When Pd5S in P-1 is calculated with r2SCAN, the unit-cell parameter a is 4.295 Å, the b lattice parameter is 4.988 Å, the lattice constant c is 5.357 Å, the density is 10.49 g/cm^3, the mean NN distance is 2.447 Å and the average distance between S and its 8 nearest neighbours is 2.523 Å.
We ran MACE-MPA-0 (machine-learned potential) on a neutral O vacancy (site 3 of 8) in Ti3SiO8 in Cm (36-atom cell, from the pure elements) and found that its formation energy E_f is 4.74 eV.
We ran HSE06+D3 on a sheet of Ge2PtS2Te2 in C2/m (2 layers) and found that its mean NN distance is 2.432 Å, its vertical height h between the lowest and highest atoms is 14.02 Å and its average interlayer distance d is 8.060 Å.
We ran HSE06 on ordered Sc0.125Ga0.5Al0.375N in Cm and found that its theoretical widest gap in the density of states around EF is 4.010 eV and its theoretical energy separation between the highest filled and lowest empty states is 4.010 eV.
When Cd2MgS3 in P3m1 is calculated with HSE06@PBE, the theoretical widest gap in the density of states around EF is 2.492 eV and the theoretical energy separation between the highest filled and lowest empty states is 2.492 eV.
We ran PET-OMat-S (machine-learned potential) on Sc2TeSe in P-6m2 and found that its bulk elastic modulus is 68 GPa.
We ran r2SCAN+D3(BJ)+SOC on InPt5(010) in Cmmm (11.9-Å-thick slab) and found that its WF is 5.52 eV.
We ran r2SCAN on ilmenite-type ZnSiO3 in R-3 and found that its unit-cell parameter a is 4.748 Å and its lattice constant c is 13.77 Å. Experiment gives ZnSiO3 (R-3) a = 4.746, c = 13.757 Å (ilmenite).